{"compound": "In_2 on hydroxylated monoclinic HfO₂(1̄11) (2.3 terminal, 2.3 bridging OH per nm²)", "system": "lowest form found, unreacted with the surface", "method": "r2SCAN+rVV10", "remark": "this method missed its lab check", "binding energy per atom against isolated adatoms (positive if bound) [eV]": 0.12, "energy to detach one atom as an isolated adatom [eV]": 0.24, "binding energy per atom against free atoms (positive if bound) [eV]": 1.73}